Simulation summary

Q: What does PBEsol with the coupling to phonons give for Li$_{2}$HgIn (space group Fm$\bar{3}$m)?
A: The electronic specific heat coefficient γ is 4.52 mJ/(mol K²).